{"compound": "Hf₂InC MAX phase", "system": "neutral Hf monovacancy, 32-atom supercell, elemental reference states", "method": "DFT (LDA)", "remark": "doubtful: it includes the strain energy of another functional's geometry", "ΔE_f [eV]": 5.65}
{"compound": "TaTiS₂Se₂", "space_group": "C2/m", "system": "isolated sheet, thickness 1 layer", "method": "DFT (LDA)", "DOS within ~0.2 eV of E_F [states/eV per atom]": 0.475}
{"compound": "WSeTe", "space_group": "P-3m1", "system": "isolated sheet, N = 2 layers", "method": "DFT (LDA)", "theoretical E_g^dir [eV]": 1.343}
{"compound": "In2GaAlAs4", "space_group": "Cm", "system": "(010) surface, 10.4 Å film", "method": "DFT-PBEsol", "γ_surf [J/m²]": 0.62}
{"compound": "alpha-PtO2", "space_group": "P-3m1", "system": "sheet, 2 layers", "method": "DFT-PBEsol", "hole conductivity effective mass (directional harmonic mean) [m_0]": 2.073}
{"compound": "Zr4CN3", "space_group": "Cmmm", "method": "DFT-r2SCAN", "volume per atom [Å^3/atom]": 12.3}
{"compound": "Ga₂AlN₃", "space_group": "Cmc2₁", "system": "neutral Al-on-Ga antisite defect (site 2 of 2), 24-atom supercell, elemental reference states", "method": "DFT-PBE", "remark": "doubtful: it includes the strain energy of another functional's geometry", "ΔE_f [eV]": -1.94}
{"compound": "(100) Pt₂GeSi surface", "space_group": "Pmn2₁", "system": "3.6 Å thick", "method": "DFT-PBEsol", "remark": "doubtful", "workfunction [eV]": 4.93}
{"compound": "In₃Ga₂P₂As₃", "space_group": "R3m", "system": "neutral P-on-Ga antisite defect (next to 4 As), 30-atom supercell, elemental reference states", "method": "DFT-PBEsol", "ΔE_f [eV]": 2.19}
{"compound": "BiSbSTe₂", "space_group": "R3m", "system": "isolated sheet, thickness 1 layer", "method": "r²SCAN+rVV10", "ΔE_f [eV per atom]": -0.23}
{"compound": "(11-20) CsRbI₂ surface", "space_group": "R-3m", "system": "5.4 Å thick", "method": "HSE06@PBE", "theoretical E_g^dir [eV]": 4.599}
{"compound": "Cd₂ZnSeTe₂", "space_group": "Imm2", "system": "vanadium dopant on a Zn site, 1 out of 5", "method": "r²SCAN0", "remark": "doubtful", "theoretical max. energy gap near E_F [eV]": 2.205}
{"compound": "BN", "space_group": "P-6m2", "system": "isolated sheet, N = 4 layers", "method": "DFT-r2SCAN", "remark": "doubtful", "CBM depth below vacuum [eV]": 1.21, "expt.": "BN (cubic, F-43m): electron affinity = -0.3 eV"}
{"compound": "SnGeSi", "space_group": "P3m1", "system": "(11-20) surface, 6.2 Å film, hydrogen-capped", "method": "DFT-PBE", "IP [eV]": 4.66}
{"compound": "Pb₂SSe", "space_group": "R-3m", "method": "DFT-PBEsol", "ΔE_f [eV per atom]": -0.55}
{"compound": "rhombohedral In₂O₃", "method": "PW91", "remark": "doubtful: it includes the strain energy of another functional's geometry", "ΔE_f [eV per atom]": -1.57, "expt.": "formation enthalpy = -925.92 kJ/mol (α, 298 K)"}